PBEsol predicts that the (100) surface of tetragonal In-Al compound In8Al in No. 139 (film 10.1 angstroms in thickness) has a γ_surf of 0.5 J/m².